Calculated properties

DFT-PBEsol predicts that MnGe₄ in Im-3m has a lattice constant a of 5.624 Å, a density of 6.449 g/cm³ and a mean distance to the nearest neighbour of 2.435 Å.

DFT-HSE06 predicts that Pb₅CdS₅Se in P3m1 has a lattice constant a of 4.185 Å, a lattice constant c of 20.49 Å, a density of 7.413 g/cm³, a mean distance to the nearest neighbour of 2.930 Å, a shortest distance from S to its first shell of neighbours of 2.797 Å and a longest distance from S to its first shell of neighbours of 2.999 Å.

DFT-r2SCAN gives HfRuIrAl in F-43m (+1% uniaxial strain along [111]) a lattice constant a of 6.252 Å, a density of 13.56 g/cm³, a mean distance to the nearest neighbour of 2.699 Å, a shortest distance from Al to its first shell of neighbours of 2.698 Å, a longest distance from Al to its first shell of neighbours of 2.734 Å and a mean transverse strain of -0.263 %.

r2SCAN+rVV10 predicts that RuAlCl₆ in R-3m (remark: not the ground state) has a lattice constant a of 11.89 Å, a lattice constant c of 5.911 Å, a density of 2.344 g/cm³, a mean distance to the nearest neighbour of 2.332 Å, a shortest distance from Cl to its first shell of neighbours of 2.327 Å and a longest distance from Cl to its first shell of neighbours of 2.360 Å.

DFT-r2SCAN predicts that Hg5SSeTe3 in R3m has a lattice constant a of 4.507 Å, a lattice constant c of 55.19 Å, a density of 7.680 g/cm³, a mean distance to the nearest neighbour of 2.710 Å, a shortest distance from S to its first shell of neighbours of 2.555 Å and a longest distance from S to its first shell of neighbours of 2.688 Å.

DFT-r2SCAN gives In2Al2As3Sb in R3m (+1% uniaxial strain along [1-100]) a lattice constant a of 4.267 Å, a lattice constant c of 41.75 Å, a density of 4.800 g/cm³, a mean distance to the nearest neighbour of 2.547 Å, a shortest distance from As to its first shell of neighbours of 2.449 Å and a longest distance from As to its first shell of neighbours of 2.639 Å.

DFT-r2SCAN predicts that GaAl₂As₃ in I-4m2 (uniaxial strain ε = +2% along [001]) has a lattice constant a of 3.990 Å, a lattice constant c of 17.35 Å, a density of 4.191 g/cm³, a mean distance to the nearest neighbour of 2.462 Å, a shortest distance from Ga to its first shell of neighbours of 2.465 Å and a longest distance from Ga to its first shell of neighbours of 2.465 Å.

DFT-r2SCAN predicts that WMoSn in I4/mmm (-0.5% isotropic strain within the (001) plane) has a lattice constant a of 3.180 Å, a lattice constant c of 22.03 Å, a density of 11.88 g/cm³, a mean distance to the nearest neighbour of 2.733 Å, a shortest distance from W to its first shell of neighbours of 2.672 Å and a longest distance from W to its first shell of neighbours of 3.256 Å.

DFT-r2SCAN gives Ba2MgCdZn2Se6 in C2/m a lattice constant a of 14.05 Å, a lattice constant b of 4.154 Å, a lattice constant c of 10.69 Å, a density of 5.412 g/cm³, a mean distance to the nearest neighbour of 2.654 Å and a β of the conventional cell of 91.86 °.

DFT-r2SCAN gives W₈Hg in I4/mmm (uniaxial strain ε = +3.6% along [001]) a lattice constant a of 9.515 Å, a lattice constant c of 3.294 Å, a density of 18.61 g/cm³, a mean distance to the nearest neighbour of 2.724 Å, a shortest distance from W to its first shell of neighbours of 2.641 Å and a longest distance from W to its first shell of neighbours of 3.298 Å.

DFT-r2SCAN gives Cu₂HfAs₂ in P-3m1 a lattice constant a of 3.920 Å, a lattice constant c of 6.353 Å, a density of 8.945 g/cm³ and a mean distance to the nearest neighbour of 2.470 Å.

DFT-HSE06 gives Ga₂AlBAs₄ in P-42m a lattice constant a of 5.472 Å, a lattice constant c of 5.434 Å, a density of 4.867 g/cm³ and a mean distance to the nearest neighbour of 2.262 Å.

DFT-HSE06 gives wolframite-type NiMoO4 in P2/c (+2% biaxial strain in the (010) plane) (remark: not the ground state) a lattice constant a of 4.696 Å, a lattice constant b of 5.585 Å, a lattice constant c of 4.946 Å, a density of 5.598 g/cm³, a mean distance to the nearest neighbour of 1.856 Å and a shortest distance from Ni to its first shell of neighbours of 2.057 Å.

DFT-r2SCAN gives Nb₆Pt₃CuNi₂ in C2/m a lattice constant a of 9.763 Å, a lattice constant b of 5.503 Å, a lattice constant c of 6.828 Å, a density of 11.99 g/cm³, a mean distance to the nearest neighbour of 2.742 Å and a β of the conventional cell of 91.78 °.

DFT-r2SCAN gives Be₄ZrTi in Immm (-1% isotropic strain within the (001) plane) a lattice constant a of 3.687 Å, a lattice constant b of 6.072 Å, a lattice constant c of 6.599 Å, a density of 3.937 g/cm³, a mean distance to the nearest neighbour of 2.307 Å and a shortest distance from Ti to its first shell of neighbours of 2.541 Å.

DFT-r2SCAN predicts that AlZn3 in R-3m (-1.5% biaxial strain in the (0001) plane) has a lattice constant a of 5.500 Å, a lattice constant c of 6.797 Å, a density of 6.242 g/cm³, a mean distance to the nearest neighbour of 2.750 Å, a shortest distance from Zn to its first shell of neighbours of 2.750 Å and a longest distance from Zn to its first shell of neighbours of 2.767 Å.

DFT-r2SCAN gives CdZnS₂ in P-4m2 (pressure: 1.5 GPa) a lattice constant a of 3.925 Å, a lattice constant c of 5.680 Å, a density of 4.590 g/cm³, a mean distance to the nearest neighbour of 2.381 Å, a shortest distance from S to its first shell of neighbours of 2.337 Å and a longest distance from S to its first shell of neighbours of 2.514 Å.

DFT-r2SCAN gives Ti₂TaIr in P4₂/mmc a lattice constant a of 5.018 Å, a lattice constant c of 5.105 Å, a density of 12.11 g/cm³ and a mean distance to the nearest neighbour of 2.591 Å.

DFT-PBEsol gives Be2SeTe in I-42d a lattice constant a of 5.370 Å, a lattice constant c of 10.72 Å, a density of 4.826 g/cm³, a mean distance to the nearest neighbour of 2.284 Å and a mean distance from Be to its 4 nearest neighbours of 2.327 Å.

DFT-r2SCAN predicts that cadmium oxide in F-43m (pressure: 9 GPa) has a lattice constant a of 4.975 Å, a density of 6.928 g/cm³, a mean distance to the nearest neighbour of 2.154 Å, a shortest distance from Cd to its first shell of neighbours of 2.154 Å, a longest distance from Cd to its first shell of neighbours of 2.154 Å and a change in volume of -6.861 %. In the lab, CdO (rock-salt, Fm-3m) at ambient pressure shows a density of 8.15 g/cm³.

DFT-r2SCAN gives Rh10SnPb in C2/m (-2% uniaxial strain along [100]) a lattice constant a of 7.629 Å, a lattice constant b of 7.877 Å, a lattice constant c of 6.207 Å, a density of 12.68 g/cm³, a mean distance to the nearest neighbour of 2.676 Å and a shortest distance from Rh to its first shell of neighbours of 2.617 Å.

DFT-r2SCAN predicts that AlNbO4 in I-4m2 (-1% biaxial strain in the (001) plane) has a lattice constant a of 3.765 Å, a lattice constant c of 9.572 Å, a density of 4.501 g/cm³, a mean distance to the nearest neighbour of 1.921 Å, a shortest distance from Al to its first shell of neighbours of 1.913 Å and a longest distance from Al to its first shell of neighbours of 1.922 Å.

DFT-r2SCAN gives Cd₃Hg₃Se₂Te₄ in Cm (uniaxial strain ε = +1.2% along [010]) a lattice constant a of 16.77 Å, a lattice constant b of 4.603 Å, a lattice constant c of 10.77 Å, a density of 6.681 g/cm³, a mean distance to the nearest neighbour of 2.745 Å and a shortest distance from Se to its first shell of neighbours of 2.664 Å.

DFT-r2SCAN gives indium monoxide in I4/mmm a lattice constant a of 3.923 Å, a lattice constant c of 9.514 Å, a density of 5.935 g/cm³ and a mean distance to the nearest neighbour of 2.198 Å.